trigonal zirconium tin oxide Zr₂SnO₆ (space group P3̄1m)
functional: G0W0 from r²SCAN (with r²SCAN's spin-orbit coupling added)
computed minimum direct band gap (G0W0+SOC): 4.77 eV
computed ΔE_g (direct minus fundamental, SOC-corrected G0W0): 0.41 eV

tetragonal cesium telluride Cs₅Te₃ (space group I4/m)
functional: G0W0 from r²SCAN (with r²SCAN's spin-orbit coupling added)
computed minimum direct band gap (G0W0+SOC): 2.23 eV
computed ΔE_g (direct minus fundamental, SOC-corrected G0W0): 0.05 eV

zircon-type ScVO₄
functional: G0W0 from r²SCAN
computed minimum direct band gap (G0W0+SOC): 4.68 eV
computed ΔE_g (direct minus fundamental, SOC-corrected G0W0): 0.00 eV

rhombohedral scandium tungsten nitride ScWN₃ (space group R3c)
functional: G0W0 from r²SCAN (with r²SCAN's spin-orbit coupling added)
computed minimum direct band gap (G0W0+SOC): 2.21 eV
computed ΔE_g (direct minus fundamental, SOC-corrected G0W0): 0.03 eV

monoclinic Rb₂TeSe₄ (space group C2/m)
functional: G0W0 from r²SCAN (with r²SCAN's spin-orbit coupling added)
computed minimum direct band gap (G0W0+SOC): 2.08 eV
computed ΔE_g (direct minus fundamental, SOC-corrected G0W0): 0.13 eV

tetragonal barium titanium oxide Ba₄Ti₃O₁₀ (space group I4/mmm)
functional: G0W0 from r²SCAN (with r²SCAN's spin-orbit coupling added)
computed minimum direct band gap (G0W0+SOC): 3.57 eV
computed ΔE_g (direct minus fundamental, SOC-corrected G0W0): 0.14 eV

orthorhombic ZnGaON (space group Pmc2₁)
functional: G0W0 from r²SCAN (with r²SCAN's spin-orbit coupling added)
computed minimum direct band gap (G0W0+SOC): 2.15 eV
computed ΔE_g (direct minus fundamental, SOC-corrected G0W0): 0.04 eV

tetragonal ordered Mg₀.₅Hg₀.₂₅Zn₀.₂₅S (space group I4̄2m)
functional: G0W0 from r²SCAN (with r²SCAN's spin-orbit coupling added)
computed minimum direct band gap (G0W0+SOC): 3.28 eV
computed ΔE_g (direct minus fundamental, SOC-corrected G0W0): 0.00 eV

corundum-type Mg4Ta2O9 (space group P-3c1)
functional: G0W0 from r²SCAN (with r²SCAN's spin-orbit coupling added)
computed minimum direct band gap (G0W0+SOC): 6.88 eV
computed ΔE_g (direct minus fundamental, SOC-corrected G0W0): 0.00 eV

monoclinic ZnGeAsP (space group Cc)
functional: G0W0 from r²SCAN (with r²SCAN's spin-orbit coupling added)
computed minimum direct band gap (G0W0+SOC): 1.66 eV
computed ΔE_g (direct minus fundamental, SOC-corrected G0W0): 0.02 eV

cubic ordered In₀.₂₅Al₀.₇₅As (space group P4̄3m)
functional: G0W0 from r²SCAN (with r²SCAN's spin-orbit coupling added)
computed minimum direct band gap (G0W0+SOC): 2.35 eV
computed ΔE_g (direct minus fundamental, SOC-corrected G0W0): 0.00 eV

tetragonal bismuth gallium sulfide BiGa₂S₄ (space group P4/nnc)
functional: G0W0 from r²SCAN (with r²SCAN's spin-orbit coupling added)
computed minimum direct band gap (G0W0+SOC): 2.96 eV
computed ΔE_g (direct minus fundamental, SOC-corrected G0W0): 0.12 eV

tetragonal Ga₂SiTe (space group I4̄2d)
functional: G0W0 from r²SCAN (with r²SCAN's spin-orbit coupling added)
computed minimum direct band gap (G0W0+SOC): 1.54 eV
computed ΔE_g (direct minus fundamental, SOC-corrected G0W0): 0.12 eV

monoclinic Cd₃Se₂S (space group Cc)
functional: G0W0 from r²SCAN (with r²SCAN's spin-orbit coupling added)
computed minimum direct band gap (G0W0+SOC): 1.81 eV
computed ΔE_g (direct minus fundamental, SOC-corrected G0W0): 0.00 eV

trigonal ordered CdTe₀.₂Se₀.₈ (space group P3m1)
functional: G0W0 from r²SCAN (with r²SCAN's spin-orbit coupling added)
computed minimum direct band gap (G0W0+SOC): 0.78 eV
computed ΔE_g (direct minus fundamental, SOC-corrected G0W0): 0.00 eV

rhombohedral ordered Mg₀.₈Zn₀.₂Se (space group R3m)
functional: G0W0 from r²SCAN (with r²SCAN's spin-orbit coupling added)
computed minimum direct band gap (G0W0+SOC): 3.47 eV
computed ΔE_g (direct minus fundamental, SOC-corrected G0W0): 0.00 eV